Computed values

Ti2TaP2 (P4/mbm) by DFT (r2SCAN) => volume 15 Å³ per atom